Simulation summary

Within PBE, LuInO₃ (space group Pnma) is found to have an energy relative to the C2/m phase of 6.72 meV atom⁻¹.

CdZnNb₂Se₇ (space group C2) was studied in PBE, where its formation energy per atom equals -0.48 eV per atom.

MnZn₄ (space group Im3̄m) was studied in SevenNet-0 (machine-learned potential) (remark: not the ground state), where its θD^el equals 289.0 K.

Mg₄GeHfO₈ (space group P3m1) was studied in HSE06@PBE, where its calculated minimum direct band gap equals 5.240 eV.

Within r2SCAN, HfRu (space group Pm-3m) (on the lattice of HfCo) is found to have a B0 of 270 GPa.

Zr₂WHfSi₄ (space group Pm) was studied in LDA, where its mean atomic volume equals 15.9 A^3/atom.

AuHgPbAs₂ (space group Cm) was studied in PET-MAD-S 1.6 (machine-learned potential), where its formation energy per atom equals 0.02 eV per atom.

CdBeSSe (space group P3m1) was studied in PBE0, where its calculated energy gap equals 2.76 eV.

Within PET-OMat-S (machine-learned potential), Nb₃MoN₄ (space group Pmm2) (uniaxially strained by +3% along [010]) is found to have a mean atomic volume of 11.0 A^3/atom.

ZrW₅N₆ (space group C2/m) was studied in MACE-MPA-0 (machine-learned potential) (remark: without LO-TO splitting), where its top zone-centre optical mode equals 654 cm^-1.

Within optB88-vdW, ZrNbO₄ (space group P4̄m2) (under biaxial strain of +1.5% in the (001) plane) is found to have a calculated energy gap of 0.00 eV.

Within LDA (VWN), MnP-type CrP (under biaxial strain of -0.75% in the (001) plane) is found to have a N(E) within ~0.2 eV of EF of 0.830 states/eV per atom.

Y₆PbSn (space group P4/mmm) was studied in r2SCAN, where its N(E) within ~0.2 eV of EF equals 1.549 states/eV per atom.

Within LDA, Pb₂TiSnO₆ (space group P4/mmm) is found to have a mean atomic volume of 12.6 A^3/atom.

A freestanding sheet of Hf₃TaS₆Se₂ (biaxial in-plane strain ε = +1.5%) was studied in PBE+rVV10L, where its N(E) within ~0.2 eV of EF equals 0.313 states/eV per atom.

Within r2SCAN, Cu₄SnAs₄ (space group P4̄3m) is found to have a formation energy per atom of 0.14 eV per atom.

ZrSiC₂ (space group P6₃mc) (uniaxially strained by -0.75% along [0001]) was studied in r2SCAN (remark: without LO-TO splitting), where its top zone-centre optical mode equals 829 cm^-1.

A freestanding sheet of HfS₂ was studied in PBEsol, where its hole eff. mass (directional harmonic avg.) equals 0.246 m₀.

PNbO₄ (space group Cmmm) was studied in LDA, where its formation energy per atom equals -2.42 eV per atom.

Within bond-order (force field), Cd2SeTe (space group P-4m2) is found to have a mean atomic volume of 30.6 A^3/atom.

MnFe3 (space group C2/m) (at 2 GPa) was studied in PBE (remark: doubtful), where its calculated energy gap equals 0.00 eV.

CsNaPb₂I₆ (space group P4/mmm) was studied in PET-OMAD-S (machine-learned potential) (remark: without LO-TO splitting), where its top zone-centre optical mode equals 121 cm^-1.

ScZnInO4 (space group R3m) (+1.5% biaxial strain in the (11-20) plane) was studied in r2SCAN, where its calculated minimum direct band gap equals 2.187 eV.

rock salt HfC (space group Fm3̄m) (uniaxially strained by +1% along [001]) was studied in PBE (remark: without LO-TO splitting), where its top zone-centre optical mode equals 432 cm^-1.